First-principles data

rucklidgeite (PbBi2Te4) (R-3m), sheet, 2 layers by r2SCAN+rVV10 => ionization potential 5.3 eV